moganite (SiO<sub>2</sub>), oxygen-site germanium (GeO) by the study of a defect (r2SCAN, along one configuration coordinate) → width of the defect's emission band at half its height, at 300 K 0.80 eV, defect's Huang-Rhys factor 23.6
VS<sub>2</sub>I<sub>2</sub> (P-1) by r2SCAN meta-GGA → volume 29 Å³/atom
yttrium scandium nitride (YScN<sub>2</sub>) (R-3m), nitrogen-site oxygen (ON) by a hydrogen-like model (on r2SCAN's band mass) (remark: a hydrogen-like estimate) → defect's donor level by HSE06, below the conduction-band bottom 0.00 eV, defect's deepest level by HSE06, from the nearer band edge 0.00 eV
HfO2 (Pca21) by r2SCAN, of the electrons alone, at long wavelengths → birefringence 0.052, refractive index 2.168; vs experiment: HfO2 (phase not stated): refractive index = 1.95 (infrared)
bismuth scandium aluminum oxide (BiSc<sub>23</sub>Al<sub>40</sub>O<sub>96</sub>) (C222) by r2SCAN meta-GGA → energy of formation -3.4 eV/atom
cadmium zinc sulfide (Cd<sub>3</sub>ZnS<sub>4</sub>) (P-43m), (110) surface plane by band alignment in G0W0 (on r2SCAN's bands) → ionisation energy by G0W0 7.24 eV, electron affinity by G0W0 at the most stable face 4.64 eV
Ag<sub>2</sub>BeSiS<sub>4</sub> (Pc), neutral sulfur monovacancy (VS) by r2SCAN meta-GGA → change of the net moment by a vacancy 0.00 μB
silver zinc indium telluride (AgZnInTe<sub>3</sub>) (C222<sub>1</sub>) by HSE06+D3 → calculated band gap 1.4 eV
Li<sub>5</sub>GaGe<sub>2</sub>O<sub>8</sub> (P2<sub>1</sub>) by r2SCAN meta-GGA → energy of the cheapest swap of two unlike atoms 0.17 eV
Sb<sub>2</sub>TeSe<sub>2</sub> (R3m) by r2SCAN+rVV10 → bulk modulus 34 GPa
Ca-Rh-Ga compound Ca<sub>3</sub>Rh<sub>4</sub>Ga<sub>4</sub> (I-43m), compare: mixture by RPBE → volume in RPBE 21.03 Å³ per atom, formation energy in RPBE -0.651 eV per atom
K3OBr (Pm-3m) by r2SCAN+rVV10 → volume 27 Å³/atom
zincblende AlN by HSE06 with spin-orbit coupling where it matters, averaged at 300 K, over all directions → mean hole mass in HSE06 1.40 mₑ
zinc beryllium sulfide (Zn<sub>3</sub>BeS<sub>4</sub>) (I-42m), (102) surface plane by r2SCAN meta-GGA → ionization energy 6.4 eV
yttrium gallium germanide (Y<sub>2</sub>GaGe) (P2<sub>1</sub>/m) by r2SCAN meta-GGA (remark: 66% if the elements aren't told apart) → share of the equilibrium shape on its main form of face 33 %
Gd-Ni-Sn compound Gd<sub>3</sub>Ni<sub>6</sub>Sn<sub>2</sub> (Im-3m), (100) surface plane by r2SCAN meta-GGA → surface energy 1.4 J/m2
LiGeTe<sub>2</sub> (P-1) by r2SCAN+rVV10 → net moment 0.0 μB/atom
Ba<sub>5</sub>GeTa<sub>36</sub>O<sub>96</sub> (C2) by r2SCAN meta-GGA → net moment 0.0 μB/atom
Li5Ga4 (P-3m1) by r2SCAN meta-GGA → density 3.91 g/cm³, energy above competing phases -4 meV/atom, cohesive energy 2.50 eV/atom, states at Fermi level 0.13 per eV per atom; vs experiment: density = 3.8 g/cm³ (trigonal, X-ray diffraction)
La2Pt7In12 (P-6) by r2SCAN+rVV10 → volume 21 Å³/atom
sodium scandium telluride (Na<sub>2</sub>Sc<sub>3</sub>Te<sub>6</sub>) (C2/m), without spin polarization by r2SCAN+rVV10 → density 4.75 g/cm³, cohesive energy 4.03 eV/atom, states at Fermi level 0.217 per eV per atom
tin sulfide (SnS<sub>2</sub>) (Fd-3m), (210) surface plane by r2SCAN meta-GGA → surface energy 0.4 J/m2
strontium bismuth oxide (Sr<sub>5</sub>Bi<sub>2</sub>O<sub>2</sub>) (P4/mmm) by HSE06 hybrid DFT → volume 29 Å³/atom
calcium lanthanum antimonide (CaLa<sub>2</sub>Sb<sub>2</sub>) (I4/mmm), (001) surface plane by r2SCAN meta-GGA (remark: on the La side of (001), next to La) → barrier to splitting adsorbed H2O in r2SCAN 0.56 eV, transition-state energy for splitting H2O in r2SCAN -0.151 eV, energy of H2O's fragments side by side in r2SCAN -2.86 eV